Simulation summary

## Ge3Si (space group C2/m), +3% uniaxial strain along [001]
PBE results
lowest optical phonon at the zone centre (negative if imaginary): 62.01 cm⁻¹

## Al2PSb (space group R3m), +1% biaxial strain in the (0001) plane, other dimensions held
LDA results
lowest optical phonon at the zone centre (negative if imaginary): 76.47 cm⁻¹

## Ni4TiAl3 (space group Im-3m)
PET-OMat-S (machine-learned potential) results
lowest optical phonon at the zone centre (negative if imaginary): 114.2 cm⁻¹

## B2 MgAu, +3% biaxial strain in the (111) plane
r2SCAN results
lowest optical phonon at the zone centre (negative if imaginary): 162.8 cm⁻¹

## HgZnPt2F12 (space group P-1)
PET-MAD-S 1.6 (machine-learned potential) results
lowest optical phonon at the zone centre (negative if imaginary): 52.13 cm⁻¹

## AuAg2Sn (space group P3m1)
PET-OMat-S (machine-learned potential) results
lowest optical phonon at the zone centre (negative if imaginary): 39.05 cm⁻¹

## KScSn2O6 (space group Amm2)
SevenNet-l3i5 (machine-learned potential) results
lowest optical phonon at the zone centre (negative if imaginary): 27.78 cm⁻¹

## Al4PAs2Sb (space group R3m), -0.5% uniaxial strain along [0001]
PBEsol results
lowest optical phonon at the zone centre (negative if imaginary): 46.59 cm⁻¹